We ran optB88-vdW//rev-vdW-DF2 on the reaction Sc(acac)3* → Sc(acac)2* + acac* on Al/Sc-terminated Al3Sc(111) precovered with 3.4 C2H5 per nm² (2.03 nm² cell, acac: acetylacetonate) (remark: the same calculation in rev-vdW-DF2 missed its lab check on clean surfaces' barriers; the layer rearranges into a higher form than its reference, and a lower one may exist; DFT didn't follow the whole path) and found that its activation barrier from the adsorbed reactant is 0.83 eV.

When the gas-phase protolysis SiBr4 + CH3CH2OH → SiBr3OCH2CH3 + HBr is calculated with ωB97M-V//ωB97X-D3(BJ) (remark: this method missed its lab check on activation energies; part of the path wasn't followed, so the barrier may be higher), the activation enthalpy at 298 K (from separated reactants, singlet path) is 48.4 kJ/mol.

When the Mg_{Al}-Cl_{O} complex in sapphire (aluminum(III) oxide) (charge state 0) is calculated with r2SCAN (remark: such values missed their lab check), the initial-state O 1s binding-energy shift from the perfect crystal (mean over 2 atoms 2.1 Å from the defect's centre, the lower in value of 2 sorts there) is -0.49 eV, the initial-state O 1s binding-energy shift from the perfect crystal (one atom 2.1 Å from the defect's centre, the higher in value of 2 sorts there) is -0.43 eV, the initial-state O 1s binding-energy shift from the perfect crystal (one atom 2.2 Å from the defect's centre) is -0.42 eV, the initial-state O 1s binding-energy shift from the perfect crystal (one atom 2.8 Å from the defect's centre) is 0.06 eV, the initial-state O 1s binding-energy shift from the perfect crystal (one atom 3.0 Å from the defect's centre) is -0.59 eV and the initial-state O 1s binding-energy shift from the perfect crystal (mean over 2 atoms 3.3 Å from the defect's centre) is 0.07 eV.

We ran LAK on r2SCAN geometries on an O atom (neighbours In at 2.10 Å (which has 5 O), In at 2.13 Å (6 O), In at 2.25 Å (6 O), In at 2.42 Å (5 O); 3.06 Å from the defect) at an O vacancy with one H 3.6 Å away (charge 0; as H on metal; the missing O was bonded to 4 In; the metals nearest to the vacant site are In at 2.0 Å, In at 2.2 Å, In at 2.4 Å, In at 2.5 Å and In at 3.5 Å) in a-In-Zn-O (cation ratio In:Zn = 5:1) (remark: a learned potential made the glass; it may ionize in a larger cell; this form is never the stable one in HSE06) and found that its net s spin on the atom (in its PAW sphere) is 0.005 electrons and its net p spin on the atom (in its PAW sphere) is 0.038 electrons.

When O-site C with added H close to the a-Al₂O₃/a-InGa₃Zn₂O₈ interface (within non-crystalline InGa₃Zn₂O₈, 5.9 Å from interface no. 1) is calculated with HISS (remark: one site in one model; includes a wider rearrangement of the stack; an unsure charge correction; the passivant doesn't stay bonded at the defect; its depth differs with its charge; not checked against measurements), the passivation reaction energy (negative if exothermic) exchanging atoms with H2 molecules (Fermi level at mid-gap of amorphous InGa3Zn2O8) is -1.62 eV.

When thermal ALD of CoAl on Al/Co-terminated CoAl(110) from CoCp2, then AlH3(N(CH3)3) (doses: 10 Pa for 2 s then 100 Pa for 10 s, with 5 s purges) is calculated with a mean-field microkinetic model on optB88-vdW//rev-vdW-DF2 (worse than guessing on published processes) (remark: this model missed its lab check; the model has no sink for the precursor's carbon, so any that stays limits growth; the cycles deposit an excess of the co-reactant's metal, with solid AlN favoured; the co-reactant alone keeps depositing its own metal), the net Co growth per cycle (100 °C) is 0.010 atoms/nm².

We ran HSE06 on r2SCAN+rVV10 geometries on AlN (wurtzite), Mg content 16.7% and Hf content 16.7% of cation sites ((0001)-oriented film at -2% biaxial strain, single Al₃₂Mg₈Hf₈N₄₈ special quasirandom structure) (remark: this method missed its lab check) and found that its calculated band gap (counting any defect levels) is 3.4 eV.

When an O atom (bonded to 3 Ga; 2.48 Å from the defect) at an O vacancy (charge +2; the missing O was bonded to 3 Ga; nearest metals Ga at 2.1 Å, Ga at 2.1 Å, Ga at 2.2 Å, Ga at 3.1 Å and Ga at 3.1 Å) in glassy Ga₂O₃ is calculated with r2SCAN (remark: not checked against measurements; a learned potential made the glass; without the cell's charged background, about 0.2 eV higher per unit of positive charge; with the core hole its sign may differ), the initial-state O 1s binding-energy shift (relative to its element's mean in the defect-free film) is -0.16 eV and the initial-state O 1s binding-energy shift (relative to the same atom without the defect) is 0.55 eV.